First-principles data

When I4/mmm barium peroxide (110) grown on I4̄2d CuBS₂(110) is calculated with r²SCAN+rVV10, the work of separation is 0.387 J/m^2, the minimum interfacial distance is 1.97 angstrom and the interfacial dipole energy is -1.38 eV.